compound, symmetry, method, MLIP-relaxed volume (no DFT relaxation) [Å^3/atom], MLFF formation energy E_form of the MLFF-optimised structure without DFT re-optimisation [eV/atom], "MLIP energy above competing phases (MLIP-relaxed structure, no DFT relaxation) [meV per atom]"
Lu4Ir3Sb3, I-43d, "a learned potential, on a structure that the potential relaxed and DFT didn't", 21.53, -0.745, 276
La2YMnO6, "P2_1/c, No. 14", "a learned potential, on a structure that the potential relaxed and DFT didn't", 13.79, -3.418, 28
Li5Be2N3, "R3m, No. 160", "a learned potential, on a structure that the potential relaxed and DFT didn't", 9.91, -0.683, 97
FeGaGe, P4/nmm, "a learned potential, on a structure that the potential relaxed and DFT didn't", 14.36, -0.117, 19
BaRhN, Cmcm, "a learned potential, on a structure that the potential relaxed and DFT didn't", 22.33, -0.319, 152
Na2TiTe3O12, "R-3, No. 148", "a learned potential, on a structure that the potential relaxed and DFT didn't", 11.32, -1.580, 68
Mn2CoGe2, "Pmma, No. 51", "a learned potential, on a structure that the potential relaxed and DFT didn't", 13.95, -0.174, 46
FeVO3, "Pna2_1, No. 33", "a learned potential, on a structure that the potential relaxed and DFT didn't", 10.52, -2.078, 83